Simulation summary

crystal; symmetry; theory; result
tetragonal ordered Si0.25Ge0.75; P-4m2, tetragonal; GFN1-xTB (tight binding); "shear modulus (Hill average) 36.81 GPa; Young's modulus (Hill average) 94.53 GPa; energy of mixing from Si and Ge in the Fd-3m structure -35.36 meV/atom; Poisson's ratio (Hill average) 0.284; longitudinal speed of sound in a polycrystal 5.322 km/s; transverse speed of sound in a polycrystal 2.924 km/s"
trigonal CoPtCu; P3m1, trigonal; EAM (force field); "shear modulus (Hill average) 50.05 GPa; Young's modulus (Hill average) 136.7 GPa; elastic constant C11 265.8 GPa; elastic constant C12 144.3 GPa; elastic constant C13 112.2 GPa; elastic constant C33 258.3 GPa"
WMoGeSi3; Cm; SevenNet-0 (machine-learned potential); "shear modulus (Hill average) 57.16 GPa; Young's modulus (Hill average) 156.6 GPa; Poisson's ratio (Hill average) 0.369"
monoclinic Hf2Al3NbC6; C2, monoclinic; MACE-MPA-0 (machine-learned potential); "shear modulus (Hill average) 101.2 GPa; Young's modulus (Hill average) 258.5 GPa; highest zone-centre vibration of the computed cell 659.8 cm⁻¹; energy of mixing from Hf5NbC6 and Al5NbC6 in the C2/m structure 61.50 meV/atom; Poisson's ratio (Hill average) 0.277; longitudinal speed of sound in a polycrystal 6.674 km/s"